First-principles data

Within r²SCAN, Co$_7$Fe$_2$Si$_3$O$_{16}$ (R3m) is found to have a density of 5.25 g cm⁻³, a formation energy with respect to competing phases of 56 meV per atom and a cohesive energy (E$_{coh}$) of 5.45 eV atom⁻¹.

AlZrMoS$_5$ (R3m) was studied in r²SCAN+rVV10, where its density equals 3.95 g cm⁻³, its formation energy with respect to competing phases equals 26 meV per atom, its cohesive energy (E$_{coh}$) equals 5.22 eV atom⁻¹ and its DOS at the Fermi level equals 0.17 per eV per atom.

Within r²SCAN+rVV10, Bi$_2$TeSe$_5$ (I4/mmm) is found to have a density of 6.51 g cm⁻³, a formation energy with respect to competing phases of 304 meV per atom, a cohesive energy (E$_{coh}$) of 2.61 eV atom⁻¹ and a DOS at the Fermi level of 0.50 per eV per atom.

Within r²SCAN, BaCu3PSe5 (P1) is found to have a density of 5.16 g cm⁻³, a formation energy with respect to competing phases of 52 meV per atom, a cohesive energy (E$_{coh}$) of 3.62 eV atom⁻¹ and a DOS at the Fermi level of 0.26 per eV per atom.